Calculated properties

r2SCAN+rVV10 gives RbTaI<sub>6</sub> (rubidium tantalum iodide) (F-43m, No. 216) a formation energy of -0.79 eV per atom.
DFT-r2SCAN gives LaRhSbO6 (P312) a formation energy of -2.00 eV per atom.
DFT-r2SCAN predicts that SrScAu intermetallic (P4/nmm, No. 129) has a formation energy of -0.59 eV per atom.
DFT-r2SCAN predicts that MgAg5Zn2 (I4/mmm) has a formation energy of -0.05 eV per atom.
r2SCAN+U+rVV10 predicts that FeRhI<sub>6</sub> (iron rhodium iodide) (P-31m, No. 162) has a formation energy of -0.27 eV per atom.
DFT-r2SCAN gives Mn5Rh6Sb (Immm) a formation energy of -0.50 eV per atom.
r2SCAN+rVV10 predicts that SrIn<sub>2</sub>Cl<sub>4</sub> (strontium indium chloride) (C2/m, No. 12) has a formation energy of -1.75 eV per atom.
DFT-r2SCAN predicts that Hf<sub>2</sub>Ti<sub>4</sub>C<sub>3</sub>S<sub>3</sub> (C2/c, No. 15) has a formation energy of -1.43 eV per atom.
DFT-r2SCAN predicts that Ca<sub>2</sub>Pt<sub>4</sub>AuSi<sub>3</sub> (calcium platinum gold silicide) (P-4m2, No. 115) has a formation energy of -0.87 eV per atom.
DFT-r2SCAN predicts that Sc<sub>4</sub>GeSbTe<sub>2</sub> (P2/m, No. 10) has a formation energy of -1.22 eV per atom.
DFT-r2SCAN predicts that W3CoB4 (Pmm2) has a formation energy of -0.32 eV per atom.
r2SCAN+rVV10 gives TlAgScCl<sub>6</sub> (thallium silver scandium chloride) (C2, No. 5) a formation energy of -1.56 eV per atom.